BaZn2AlSn (Fmm2) | r2SCAN+D3(BJ) | density of states within about 0.4 eV of the Fermi level 0.324 states/eV per atom
BiNb5 (Cmmm) | r2SCAN+D3(BJ)-ATM | density of states within about 0.4 eV of the Fermi level 0.753 states/eV per atom